V5Co in P4/mmm was studied in PET-OMat-S (machine-learned potential), where its ΔH_f equals -0.07 eV per atom.

Within MACE-MPA-0 (machine-learned potential), ordered Mg2Sn0.5Ge0.5O4 in P3m1 is found to have a ΔH_f of -2.32 eV per atom.

Within rVV10, Hf3TeSe5 in P31m is found to have a ΔH_f of -1.18 eV per atom.

Within r²SCAN, ordered Ge0.75Sn0.25 in C2/m is found to have a ΔH_f of 0.04 eV per atom.